| formula | space group | theory | shear modulus (VRH average) [GPa] | Young's modulus (Voigt–Reuss–Hill average) [GPa] | C11 [GPa] | C12 [GPa] | C13 [GPa] | C33 [GPa] |
|---|---|---|---|---|---|---|---|---|
| PbTi2HfO6 | P4/mmm | DFT-PBE | 32.18 | 90.54 | 242.7 | 80.58 | 147.5 | 247.0 |